Compound, Case, Method, Remark, Al 2p3/2 CLS relative to the substrate component [eV], ΔBE_initial(Al 2p3/2) vs. substrate peak [eV], Core-hole screening contribution to the Al 2p3/2 BE shift relative to the substrate signal [eV]
amorphous Al2O3 surface at a coverage of 7.2 F atoms per nm², "surface Al atom (bonded to F and 3 O; 1.6 Å below the adsorbate-free surface's top heavy atom) beside intact adsorbed HF, surface coverage 0.90 nm⁻²", r2SCAN ΔSCF on r2SCAN+rVV10 geometries, "its lab check passed, but had no case like this; one small patch, and a learned potential made the glass; the surface is metastable, as it has a lower form; at best metastable, as a reacted form is lower; a bond of the surface opens", -0.13, -0.59, 0.46